Crystal  Method  Eb [meV Å⁻²]  Interlayer separation [Å]  Interface dipole energy [eV]
vertical WTeS/PtS2 heterostructure of monolayers  r²SCAN+rVV10  16.19  3.326  0.001